Simulation summary

We ran LDA on the polar orthorhombic Pca21 phase of Hf0.5Zr0.5O2 with sulfur on 6.25% of the anion sites (stress-free, one quasi-random Hf16Zr16O60S4 cell, uniform polarization reversal with the polar and spacer layers swapping roles) (remark: not checked against measurements) and found that its reaction energy of polarization switching, E_final − E_initial, without dopant rearrangement is 87.9 meV per formula unit and its spontaneous polarization Ps (half the switched charge along c) is 62.9 μC/cm2.